DFT results

Crystal, Symmetry, Case, Theory, V/N [Å^3/atom]
MoZrN2, "R-3m, rhombohedral", +0.75% biaxial strain in the (10-10) plane, PET-OMat-S (machine-learned potential), 11.1
Ru2GeSi, P21, -0.75% uniaxial strain along [010], DFT (PBE), 13.9